Computed values

## orthorhombic stannous sulfide(100) surface (space group Pnma)
r2SCAN meta-GGA results
surface energy: 0.13 J/m²

## Sr2TeF2(103) surface (space group I4/mmm)
r2SCAN meta-GGA results
surface energy: 0.49 J/m²

## cubic dicopper selenide(110) surface (space group Fm-3m)
r2SCAN meta-GGA results
remark: perhaps lowered by a distortion
surface energy: 0.04 J/m²

## half-Heusler HfIrAs(111) surface (space group F-43m)
r2SCAN meta-GGA results
surface energy: 1.81 J/m²

## brownmillerite-type C2A(010) surface
r2SCAN meta-GGA results
surface energy: 1.62 J/m²

## Ti2RuIr2GeSi(111) surface (space group Cc)
r2SCAN meta-GGA results
remark: may be polar
surface energy: 2.36 J/m²

## Na6(BO4)(BO3) (space group P-1), (110) slab
r2SCAN meta-GGA results
remark: perhaps lowered by a distortion
surface energy: 0.49 J/m²

## ferric antimonate(100) surface (space group P-42_1m)
r2SCAN meta-GGA results
surface energy: 1.26 J/m²

## RuAl3Ge2 (space group Pbcn), (100) surface
r2SCAN meta-GGA results
surface energy: 1.37 J/m²

## ordered GeTe0.5Se0.5(10-17) surface (space group R3m)
r2SCAN meta-GGA results
surface energy: 0.24 J/m²

## Pd2RhSbTe2(012) surface (space group Pnma)
r2SCAN meta-GGA results
remark: perhaps lowered by a distortion
surface energy: 0.57 J/m²

## KYS2(10-14) surface (space group R-3m)
r²SCAN+rVV10 results
surface energy: 0.55 J/m²

## GeTe2 (space group P-3m1), (11-22) surface
r²SCAN+rVV10 results
remark: perhaps lowered by a distortion
surface energy: 0.34 J/m²

## CuBe3AlO5(10-11) surface (space group P6_3mc)
r2SCAN meta-GGA results
remark: may be polar
surface energy: 1.60 J/m²

## Sr12Ge3SiO8(101) surface (space group P4_2/nmc)
r2SCAN meta-GGA results
remark: perhaps lowered by a distortion
surface energy: 0.77 J/m²

## Y2Zn4ThO4S5(201) surface (space group P-4m2)
r2SCAN meta-GGA results
remark: may be polar
surface energy: 0.89 J/m²